## ordered Hf0.5Zr0.5O2 in No. 7, W on the Hf site next to N on the O site (W_Hf–N_O), ordered phase of the alloy, minimum-energy defect configuration at each q
r2SCAN results
remark: the supercell may bias an open shell's anisotropy; not checked against measurements
slope of the formation energy with tensile biaxial strain in the (001) plane (charge 0): -40 meV/%
slope of the formation energy with tensile strain under uniaxial stress along [100] (charge 0): -54 meV/%

## Au_1 on monolayer MoTe2
transition-state theory on rev-vdW-DF2 with r2SCAN+rVV10's prefactor results
remark: the same calculation in r2SCAN+rVV10 missed its lab check on barriers
rate per path of hopping in the easiest direction (25 °C): 5.6e+09 s⁻¹
rate per path of hopping in the easiest direction (100 °C): 1.7e+10 s⁻¹
rate per path of hopping in the easiest direction (250 °C): 6.3e+10 s⁻¹

## a-In2O3, In atom (with a share of the trapped electrons; neighbours O at 2.16, 2.17, 2.18 and 2.26 Å; nearest metal In at 2.92 Å; 2.58 Å from the defect) at interstitial H (charge -1; as a hydroxyl; nearest metals In at 2.6 Å, In at 2.7 Å, In at 2.7 Å, In at 2.7 Å and In at 2.9 Å)
r2SCAN ΔSCF results
remark: not checked against measurements; a learned potential made the glass; it may ionize in a larger cell; metals trap two of the electrons, and in HSE06 such forms are almost never as stable as charge +1; without the cell's charged background, about 0.2 eV higher per unit of positive charge
core-level In 3d binding-energy shift (relative to its element's mean in the defect-free film): -0.32 eV

## zinc blende Al0.75Sc0.25N with Mg on 2.08% of the cation sites and Hf on 2.08% of the cation sites, stress-free, one quasi-random Al34Sc12HfMgN48 cell
r2SCAN+rVV10 results
mean Bader charge of Al: 2.48 e
mean Bader charge of Sc: 1.86 e
mean Bader charge of Mg: 1.68 e
mean Bader charge of Hf: 2.30 e
mean Bader charge of N: -2.31 e